Computed values

compound, functional, remark, valence band maximum relative to the vacuum level [eV], conduction band minimum relative to the vacuum level [eV]
"hydroxylated α-Al2O3(0001), with 15.3 bridging OH per nm²", r2SCAN+rVV10, "a thin slab's edges, which may be those of its other face", -5.57, -0.57